DFT results

crystal; case; theory; remark; ΔE_ads relative to the clean surface (positive = weaker adsorption) [eV]
NH2NH* on Ru(0001) at an acac precoverage of 1.9 nm⁻²; 1.59 nm² cell, acac: acetylacetonate; r²SCAN+rVV10//rev-vdW-DF2; "the same calculation in rev-vdW-DF2 missed its lab check on clean surfaces; the clean surface's cell may differ in width"; 0.24
atomic Cl adsorbed on Si-terminated CoSi2(111) precovered with 2.0 Co(Cp) per nm²; 1.49 nm² cell; RPBE//rev-vdW-DF2; "the same calculation in rev-vdW-DF2 missed its lab check on clean surfaces; the clean surface's cell may differ in width"; -0.33
H2 adsorbed on Mo(110) precovered with 2.3 C6H6 per nm²; 1.75 nm² cell; optB88-vdW//rev-vdW-DF2; "the same calculation in rev-vdW-DF2 missed its lab check on clean surfaces; it may split as it lands; the clean surface's cell may differ in width"; -0.02
Al(CH3)3(ads) on CH3-precovered Rh(111) with a CH3 areal density of 7.0 × 10^14 cm⁻²; periodic surface cell of 1.01 square nanometres; optB88-vdW//rev-vdW-DF2; "the same calculation in rev-vdW-DF2 missed its lab check on clean surfaces; it binds differently on the clean surface"; 1.34
HCHO adsorbed on Ir(111) precovered with 3.9 CH per nm²; 1.03 nm² cell; optB88-vdW//rev-vdW-DF2; "the same calculation in rev-vdW-DF2 missed its lab check on clean surfaces; an adsorbed state may be short-lived"; 0.20
MoO2Cl2 on Si-terminated tetragonal MoSi2(112) with 8.1 preadsorbed Cl atoms per nm²; periodic surface cell of 1.24 square nanometres; RPBE//rev-vdW-DF2; "the same calculation in rev-vdW-DF2 missed its lab check on clean surfaces; the surface itself rearranges; the layer rearranges into a higher form than its reference, and a lower one may exist; it may split as it lands; an adsorbed state may be short-lived; the layer has a lower arrangement that the search missed; may include a further rebuilding of the surface"; 3.07
adsorbed Ir(CH2CHCH2)3 on IrAl(110) (mixed Al/Ir termination, CH2CHCH2 precoverage 2.8 nm⁻²); periodic surface cell of 1.79 square nanometres; r²SCAN+rVV10//rev-vdW-DF2; "the same calculation in rev-vdW-DF2 missed its lab check on clean surfaces; it binds differently on the clean surface"; 0.25
Al(CH3)2Cl adsorbed on Al-terminated θ-CuAl2(001) precovered with 2.2 acac per nm²; 1.83 nm² cell, acac: acetylacetonate; r²SCAN+rVV10//rev-vdW-DF2; "the same calculation in rev-vdW-DF2 missed its lab check on clean surfaces; the surface itself rearranges; the layer has a lower arrangement that the search missed; the clean surface's cell may differ in width; it binds differently on the clean surface"; -0.12
Ni(iPr-amd)2 adsorbed on Al/Ni-terminated NiAl(110) precovered with 12.2 Al per nm²; 1.64 nm² cell, iPr-amd: N,N'-diisopropylacetamidinate; RPBE//rev-vdW-DF2; "the same calculation in rev-vdW-DF2 missed its lab check on clean surfaces; it binds differently on the clean surface"; -0.47
Ta(CH3O)5/Al3Ta(110) (Al termination, CH3 precoverage 7.5 nm⁻²); periodic surface cell of 1.86 square nanometres; optB88-vdW//rev-vdW-DF2; "the same calculation in rev-vdW-DF2 missed its lab check on clean surfaces; an adsorbed state may be short-lived; it binds differently on the clean surface"; 2.70
adsorbed Co(CH2CHCH2)(CO)2 on CoSi(100) (mixed Co/Si termination, CO precoverage 3.8 nm⁻²); periodic surface cell of 1.56 square nanometres; optB88-vdW//rev-vdW-DF2; "the same calculation in rev-vdW-DF2 missed its lab check on clean surfaces; an adsorbed state may be short-lived; the clean surface's cell may differ in width"; -0.09
SiH2Cl2 adsorbed on Ni-terminated δ-Ni2Si(100) (axes b < a < c) precovered with 2.9 CH2CHCH2 per nm²; periodic surface cell of 1.05 square nanometres; optB88-vdW//rev-vdW-DF2; "the same calculation in rev-vdW-DF2 missed its lab check on clean surfaces; the layer rearranges into a higher form than its reference, and a lower one may exist; it may split as it lands"; 0.52